Calculated properties

hafnium(IV) oxide in #29, pair made of a missing O atom and a Si substitutional on Hf, charge -1, spin 1/2, on the O site with 3 Hf at a mean 2.10 Å, about C1 symmetry, nucleus: O with 1 Si at 1.75 Å and 2 Hf at 2.08 to 2.24 Å, 1.75 Å from the atom with the most spin | PBEsol on HSE06 geometries (remark: the electron may be partly the host's own; the sign means little, as η is near 1) | oxygen-17 quadrupole coupling constant (QCC): -2.72 MHz